{"compound": "Fe4Ir", "space_group": "#139", "method": "DFT (r2SCAN)", "net spin moment [Bohr magnetons per atom]": 2.4}